Calculated properties

Compound	Symmetry	System	Theory	Remark	Result	lab value
Sn2GeSe3	P3m1	(11-20) surface, 8.2 Å slab	HSE06	-	E_vac − E_CBM 3.70 eV	-
2H delafossite CuAlO2	-	Pt incorporated on the Al sublattice, 1 in every 8 substituted	HSE06	-	calculated max. energy gap near EF 2.257 eV	-
RuIr	I4_1/amd	Au incorporated on the Ir sublattice, 1 in every 16 substituted	LDA	doubtful: it includes the strain energy of another functional's geometry	substitution energy 1.37 eV	-
In2Ga2AsSb3	Pm	neutral As interstitial, 32-atom cell, from the pure elements	r2SCAN	-	energy of formation 1.43 eV	-
rhombohedral LaAlO3	R-3c	Ru substituting for Al, 12.5% Ru	M05	-	calculated gap between the highest occupied and lowest unoccupied levels 3.098 eV; M_tot per cell 1 μB; largest single-site spin moment (m_max) 0.821 μB	-
YFeCo3B	P6/mmm	-	PBEsol	-	N(E) within ~0.4 eV of EF 0.917 states/eV per atom; spin polarization ratio near the Fermi energy -28.90 %; largest single-site spin moment (m_max) 2.519 μB	ordered moment = 1.1 μB (for Fe, 300 K, 6i site, neutron diffraction)
SrPtZn	P-62m	(10-10) surface, 12.5 Å slab	HSE06	-	N(E) within ~0.2 eV of EF 0.271 states/eV per atom	-
NbFe4Pd	F-43m	neutral Fe vacancy, 24-atom cell	r2SCAN	-	N(E) within ~0.4 eV of EF 0.739 states/eV per atom; spin polarization ratio near the Fermi energy -45.42 %; M_tot per cell 34.26 μB; largest single-site spin moment (m_max) 2.790 μB	-
La6Al7	R-3m	(10-11) surface, 14.9 Å film	r2SCAN+rVV10	-	WF 2.89 eV	-
Pd4Cu5	I4/mmm	(100) surface, 8.0 Å slab	r2SCAN	-	N(E) within ~0.2 eV of EF 0.580 states/eV per atom	-
HfO2	P4/nbm	-	PBEsol	-	E_form -3.51 eV per atom	HfO2 (phase not stated): formation enthalpy = -1113 kJ/mol (298 K)
CaPdAgSi2	I-4m2	(100) surface, 6.3 Å slab	LDA	-	WF 4.10 eV	-
Ga3Al4As7	Cm	-	HSE06	-	calculated max. energy gap near EF 2.084 eV; calculated gap between the highest occupied and lowest unoccupied levels 2.084 eV	-
Ti4CuAl	P4/mmm	neutral Cu vacancy, 24-atom cell	r2SCAN	doubtful: the average over energy may be far from the value at the Fermi level itself, and can even change the other way	N(E) within ~0.4 eV of EF 0.889 states/eV per atom	-
Sc5ZrRh6	Cmmm	(010) surface, 6.7 Å slab	PBEsol	-	WF 4.06 eV	-
Hf2TaNbGe2	Immm	-	vdW-DF-cx	-	N(E) within ~0.2 eV of EF 0.477 states/eV per atom	-